First-principles data

Calculations on I4/mmm Pt2Si(112) with one adsorbed Cl atom per cell (137 Å² surface cell) with PBEsol + Boltzmann transport (remark: the same calculation in r2SCAN missed its lab check on pure metals) yield a diffusivity of surface scattering, 1 - p (0 if perfectly specular) of 0.830, a one surface's contribution to (ρ − ρ0)d in a thick film, averaged over all current directions of 25.07 μΩ cm nm, a (ρ_film − ρ0)·t/2 for a thick film with two identical surfaces, j ∥ [11-1] of 20.86 μΩ cm nm, a (ρ_film − ρ0)·t/2 for a thick film with two identical surfaces, j ∥ [1-10] of 29.25 μΩ cm nm, a diffuse surface scattering cross section per defect of 6.9 Å² and a Δ(ρt) relative to the clean surface, per defect per nm² of 2.08 μΩ cm nm.
Calculations on F atom loss from gaseous AsHF2 to form AsHF with CCSD(T)//ωB97X-D3(BJ) (remark: not checked against measurements) yield a bond strength (BDE, 0 K) of 4.66 eV.
Calculations on N atom adsorbed on Ru(0001) at a CH precoverage of 9.8 nm⁻² (A = 1.02 nm²) with RPBE//rev-vdW-DF2 (remark: the same calculation in rev-vdW-DF2 missed its lab check on clean surfaces) yield an E_f (vs. NH3(g), H2(g)) of 0.81 eV and an adsorption energy relative to that on the clean surface (positive = destabilized) of 0.76 eV.
Calculations on the point defect H_i in rhombohedral LiNbO3 (space group R3c) with DD-RSH-CAM (remark: a lower state may be missing; the carriers may be the host's own; a charge may not be stable; not checked against measurements) yield a lowest stable defect charge state of -1 e.
Calculations on an ordered monolayer of the alkyne C12H5F17 (R-C≡CH → RCC* + ½ H2, R = 1H,1H,2H,2H-perfluorodecyl) on clean molybdenum (110) surface (molecular coverage 2.38 nm⁻², 1 per periodic cell) with rev-vdW-DF2 (remark: this kind of calculation missed its lab check; such changes were mostly too negative) yield a ΔΦ of 0.02 eV.
Calculations on the reaction GeH4(g) + Cl* → H* + GeH3Cl(g) (exchange with a surface group; the two bonds swap partners) at a surface Ge atom on Cl-covered Ge(110) (1.36 nm² cell) with r²SCAN+rVV10 (remark: not checked against measurements; includes a rearrangement after desorption; includes the strain of a crowded layer) yield a desorption energy E_des (gaseous product) of -1.18 eV.
With r²SCAN+rVV10, we obtain for a (111) superlattice of perovskite SrTiO3 and SrSnO3 (1 and 1 cation planes in turn, stress-free, space group P21/c) (remark: not checked against measurements) a mean bond distance around Sr of 2.728 Å, a shortest Sr bond length of 2.541 Å, an effective CN of Sr atoms of 10.2, a maximum deviation of strontium from its ideal crystallographic position of 0.06 Å, a mean bond distance around Sn of 2.046 Å and a shortest Sn bond length of 2.046 Å.
With r²SCAN+rVV10//rev-vdW-DF2, we obtain for the reaction Al(CH3)3* → Al(CH3)2* + CH3* on Al-terminated θ-CuAl2(001) precovered with 15.7 Al per nm² (1.46 nm² cell) (remark: the same calculation in rev-vdW-DF2 missed its lab check on clean surfaces' barriers; the surface itself rearranges) an activation energy of the reverse reaction from the separately adsorbed products of 0.28 eV, an apparent activation energy relative to the gas-phase reactant of -1.13 eV and a ΔEa,app (covered − clean), with gas-phase reference states of -0.09 eV.
Calculations on thermal NiSi ALD on Ni/Si-terminated NiSi(111) using the pulse sequence Ni(iPr-dad)2/SiH4/H2 (doses: 10 Pa for 2 s then 100 Pa for 10 s then 100 Pa for 10 s, with 5 s purges, iPr-dad: 1,4-diisopropyl-1,4-diazabutadiene) with a mean-field microkinetic model on optB88-vdW//rev-vdW-DF2 (worse than guessing on published processes) (remark: this model missed its lab check; growth from the precursor alone may be false; the model has no sink for the precursor's carbon, so any that stays limits growth; no growth of NiSi, with solid Si3N4 favoured; that may be false, as this functional puts deposition too far uphill) yield a net Ni deposition per ALD cycle at 200 °C of 0.00 atoms/nm² and a net Si deposition per ALD cycle at 200 °C of 0.00 atoms/nm².
Calculations on SnCl4 adsorbed on dried amorphous SiO2 surface exposing strained Si sites (free OH density 1.4 nm⁻²) (1.45 nm² supercell, gas pressure 10 Pa) with transition-state theory on ωB97M-V//r²SCAN+rVV10 (remark: not checked against measurements; one patch of a glass that a learned potential made; the slab has a lower form) yield a log₁₀ of the equilibrium fractional surface coverage of the undissociated molecule at 250 °C, reactions excluded of -5.1.
With optB88-vdW//rev-vdW-DF2, we obtain for the reaction Ta(CH3)* → Ta* + CH3* on N-terminated ε-TaN(10-11) (remark: this method puts whole depositions too far uphill) a reaction energy with each species adsorbed separately of 0.41 eV.
Calculations on InP (F-43m) with Ge replacing 3.7% of the P atoms (7.3×10²⁰ cm⁻³) (neutral impurity under periodic boundary conditions, site-symmetry group -43m, cell constrained to the undoped r2SCAN+rVV10 lattice) with r²SCAN (remark: not checked against measurements) yield an average distance from Ge to its nearest neighbors of 2.572 Å, an off-centre displacement of germanium of 0.00 Å and an average distance from the original host atom to its nearest neighbors before substitution of 2.549 Å.